Computed values

According to PBEsol+DMFT at 600 K with a fixed double counting, MnSiZr in Pnma (double counting: fixed, kelvin: 600) has a magnetic-ion PDOS normalized to the total DOS at the poorer DMFT gap edge (0 when the gap is absent or determined by a wide band) of 0.00 % and a mean long-time local moment on manganese in dynamical mean-field theory of 2.30 Bohr magnetons.

According to r2SCAN+DMFT at 600 K with a fixed double counting, chromium diboride (CrB₂) in P6₃/mmc (double counting: fixed, bands: r2scan, kelvin: 600) has a magnetic-ion PDOS normalized to the total DOS at the poorer DMFT gap edge (0 when the gap is absent or determined by a wide band) of 0.00 %.